According to r2SCAN+rVV10, the reaction N-Ta(NH2)2(NMe2)2* + NH3 → N-Ta(NH2)3(NMe2)* + HNMe2 (co-reactant's ligand exchange; following N-H* + Ta(NMe2)5 → N-Ta(NMe2)4* + HNMe2 and then N-Ta(NMe2)4* + NH3 → N-Ta(NH2)(NMe2)3* + HNMe2 and then N-Ta(NH2)(NMe2)3* + NH3 → N-Ta(NH2)2(NMe2)2* + HNMe2; the grafted Ta is bonded to one NH of the surface) on β-Si3N4(0001) surface with 6.0 NH2/nm² and 6.0 NH/nm² (computational cell spanning 1.50 nm^2) has a zero-point vibrational energy (ZPVE) correction to the barrier from the adsorbed state of -0.10 eV, a vibrational zero-point contribution to the saddle-point energy relative to the reactants at infinite separation of -0.03 eV, a zero-point energy correction to the adsorption energy before reaction of 0.07 eV and a ZPE contribution to ΔE_rxn (separated products relative to separated reactants) of 0.10 eV.
According to a mean-field microkinetic model on rev-vdW-DF2 (worse than guessing on published processes), thermal ALD of cobalt films on Co(0001) from CoCl2, with (CH3)2NNH2 as the second reactant (doses: 10 Pa for 2 s then 100 Pa for 10 s, with 5 s purges) (remark: this model missed its lab check; growth may be false or begin too cold, as the functionals may put it too far downhill; no growth of Co; growth may be false, as a reactant would probably just condense) has a net number of Co atoms deposited per unit area per cycle at 100 °C of 0.00 atoms/nm².
At the r2SCAN with a full core hole level, an O atom (of a hydroxyl; neighbours In at 2.13 Å (which has 5 O), Zn at 2.16 Å (4 O), In at 2.22 Å (5 O); H at 0.976 Å; 0.98 Å from the defect) at interstitial H (charge +1; as a hydroxyl; nearest metals In at 2.6 Å, In at 2.7 Å, Zn at 2.9 Å, In at 3.2 Å and In at 3.3 Å) in In-Ga-Zn oxide (amorphous, 4:2:3 metal atomic ratio) (remark: such values missed their lab check; a learned potential made the glass) shows an O K-edge absorption onset shift relative to the same atom without the defect of 2.51 eV and a centre-of-gravity shift of the O K-edge absorption spectrum with respect to the same atom in the defect-free cell of 0.98 eV.
According to rev-vdW-DF2//r2SCAN+rVV10, Ta(NtBu)(NEt2)3 adsorbed on bare rutile TiO2(110) (coverage 0.65 per nm², reacted: split into TaC12H29N3 (on O) and C4H10N (on Ti), 1 Ta-N bond opened) (remark: not checked against measurements; depends on the slab's thickness; other products may be lower) has a reaction energy for chemisorption from the gas, with reaction at the surface (negative = exothermic) of -2.34 eV.
According to r2SCAN on HSE06 geometries, Zn_Sn-Nb_Sn in tetragonal rutile stannic oxide (charge +1, spin 1, about C1 symmetry, nucleus: Zn with 4 O at 1.93 to 2.22 Å, part of the defect, 2.32 Å from the atom with the most spin) (remark: the isotropic part lacks core polarization) has an isotropic part of the zinc-67 hyperfine coupling of -8.82 MHz and a ⁶⁷Zn dipolar hyperfine coupling T (A∥ = a_iso + 2T) of 0.78 MHz.
According to DD-RSH-CAM, the point defect F_Ge in tetragonal ordered Ge0.25Si0.75 in P-4m2 (atomically ordered alloy) (remark: a charge may not be stable; this method missed its lab check) has a (0/-1) level's depth below the conduction band minimum of 0.11 eV.
According to rev-vdW-DF2//r2SCAN+rVV10, the reaction O-SiH(NMe2)2* + OH → O-SiH(NMe2)(NMeCH2)* + H2O (hydrogen abstraction by a radical; following O-H* + SiH(NMe2)3 → O-SiH(NMe2)2* + HNMe2; the grafted Si is bonded to one O of the surface) on α-cristobalite SiO2(101) with a single-silanol density of 4.9 nm⁻² (computational cell spanning 1.63 nm^2) (remark: not checked against measurements; no saddle was found; the barrier from the intact adsorbed state is unknown) has an overall barrier height including desorption, max(E_j − E_i) over all states i and later states j of 0.73 eV.
At the DFT-r2SCAN level, Cd diffusion by exchange with a vacancy in cubic nickel disilicide (NiSi2) in Fm-3m (substitutional on the Si site, paired with V_Si) (remark: this method missed its lab check; an upper bound) shows a Q at fixed vacancy concentration of 1.38 eV.
At the DFT-r2SCAN level, an O atom (bonded to 2 Ga and 1 Zn; 3.43 Å from the defect) at interstitial H (charge -1; as a hydroxyl; nearest metals Ga at 2.5 Å, Ga at 2.6 Å, Ga at 2.6 Å, In at 2.8 Å and In at 2.8 Å) in amorphous In-Ga-Zn oxide (In:Ga:Zn = 3:2:1) (remark: not checked against measurements; a learned potential made the glass; it may ionize in a larger cell; metals trap two of the electrons, and in HSE06 such forms are almost never as stable as charge +1; includes a lasting rearrangement of the glass; without the cell's charged background, about 0.2 eV higher per unit of positive charge; with the core hole its sign may differ) shows an O 1s binding energy shift in the initial-state approximation, relative to the O mean in the pristine film of 0.64 eV and an O 1s BE shift (initial state only, same atom, defective minus pristine) of 0.09 eV.
At the rev-vdW-DF2 level, WOF3 on the Si-terminated tetragonal WSi2(112) surface at an initial O coverage of 12.1 atoms/nm² (periodic surface cell of 1.24 square nanometres) (remark: the surface itself rearranges; the layer rearranges into a higher form than its reference, and a lower one may exist; may include a further rebuilding of the surface) shows a shortest W-Si distance (adsorbate W, surface Si) of 2.39 angstrom, a shortest bond between an W atom of the adsorbate and an W atom of the surface of 3.39 angstrom, a shortest F-Si distance (adsorbate F, surface Si) of 1.73 angstrom, a shortest O-Si distance (adsorbate O, surface Si) of 1.73 angstrom, a max. W-F bond length (adsorbate) of 2.30 angstrom and an internal W-O bond length of the adsorbate of 1.84 angstrom.
At the HSE06-D3(BJ)//r2SCAN+rVV10 with a CCSD(T) cluster correction level, the etch step (*Si)2(*SiBr)SiBr + H2O(g) → (*Si)2(*SiBr)Si(OH) + HBr(g) (H2O replacing Br) on Si(100)(2×1) with two Br atoms per dimer (one on each Si) (lateral cell size: 1.18 nm²) (remark: r2SCAN+rVV10 missed its lab check on barriers; a higher saddle may lie on the way; the saddle covers only a later part of the step; the saddle may be that of another motion) shows an E_a (from the adsorbed state) of 0.85 eV, an energy of the transition state with respect to the infinitely separated reactants of 0.62 eV and a maximum energy increase from any state to any later state along the reaction path, counting desorption of 0.85 eV.
At the HISS + transition-state theory with r2SCAN prefactors level, interstitial H in amorphous In-Mg oxide (In:Mg = 5:1) (mean over sites) (remark: a learned potential made the glass; not checked against measurements; leaves out hops that are too fast for the theory, which lowers the mean) shows a common logarithm of the proton jump frequency in s⁻¹ from one O to another over the lowest barrier, charge state +1, at 400 °C of 8.4.
At the r2SCAN+rVV10 level, the reaction O-H* + WF6 → O-WF5* + HF (first ligand exchange) on hydroxylated hexagonal La2O3(0001), with 10.0 OH per nm² (1.20 nm² cell) (remark: not checked against measurements; a more strongly bound state lies off this path; other bonds change too) shows an E_ads before reaction (negative = bound) of -3.26 eV.
According to DFT-r2SCAN, carbon on the phosphorus sublattice at the In-core 90° Shockley partial dislocation in cubic indium(III) phosphide (InP) in F-43m (Burgers vector 1/6⟨112⟩, line along ⟨110⟩, glide plane (111), core structure: glide set, with the double-period reconstruction, one defect per 16.7 Å of line) (remark: this method missed its lab check in Si; includes the potential of a charged line, which depends on the cell) has a segregation energy to the dislocation with E_F at VBM + 0.54 eV, sign chosen so that positive means attraction of 0.63 eV and a segregation energy to the dislocation with E_F at VBM + 1.03 eV, sign chosen so that positive means attraction of -0.14 eV.
According to r2SCAN on HSE06 geometries, Ta_Hf-Ba_Hf in monoclinic hafnia in P21/c (charge -2, spin 1/2, about C1 symmetry, nucleus: Ba with 7 O at 2.36 to 2.59 Å, part of the defect, 3.35 Å from the atom with the most spin) has a site spin magnetisation (Voronoi-cell integration) of 0.001 electrons.
According to RPBE//rev-vdW-DF2, CH3CH(a) → CH2CH(a) + H(a) on the Rh(100) facet has an E_a from the adsorbed reactant of 0.60 eV.